Computed values

DFT-LDA predicts that AgAuSn2Sb2 (P-4m2) (remark: doubtful: it includes the strain energy of another functional's geometry) has a ΔE_mix vs. F-43m AgSnSb and F-43m AuSnSb of 1.399 meV atom⁻¹.